Calculated properties

At the r2SCAN+D3(BJ)+SOC level, a (010)-oriented SrTeF<sub>6</sub> surface (No. 12) (9.5 Å film) shows a surface energy σ of 0.5 J/m^2. At the MACE-MPA-0 (machine-learned potential) level, the (110) surface of RuO2 (P42/mnm) (12.6 Å film) shows a surface energy σ of 1.1 J/m^2. According to DSH, ScNiF<sub>5</sub> (No. 15) (remark: not the ground state) has a computed largest gap near E<sub>F</sub> of 11.09 eV, a computed energy gap between occupied and unoccupied states of 11.09 eV and a largest local spin magnetic moment μ<sub>spin</sub> of 1.865 μB. At the r2SCAN+rVV10 level, an ultrathin sheet of MnTe<sub>2</sub>S<sub>6</sub> (No. 12) (1 layer) shows a CBM depth below vacuum of 5.6 eV.